First-principles data

Task: estimate the r2SCAN with spin-orbit coupling result for CuGa3As2Te2 [P-4m2].
Answer: overall weight of one spin axis in the CB-edge spin texture with the r2SCAN meta-GGA 50 % and valley splitting Δv of the valence band edge at the r²SCAN level 0.000 meV

Task: estimate the r2SCAN with spin-orbit coupling result for ZrPdSn [F-43m].
Answer: overall weight of one spin axis in the CB-edge spin texture with the r2SCAN meta-GGA 33 % and valley splitting Δv of the valence band edge at the r²SCAN level 0.000 meV

Task: estimate the r2SCAN with spin-orbit coupling result for orthorhombic ordered PbBr₀.₅Cl₁.₅ [Pmn2₁].
Answer: overall weight of one spin axis in the CB-edge spin texture with the r2SCAN meta-GGA 70 % and valley splitting Δv of the valence band edge at the r²SCAN level 0.000 meV

Task: estimate the r2SCAN with spin-orbit coupling result for cubic SrCaSn intermetallic [F-43m].
Answer: overall weight of one spin axis in the CB-edge spin texture with the r2SCAN meta-GGA 33 % and valley splitting Δv of the valence band edge at the r²SCAN level 0.000 meV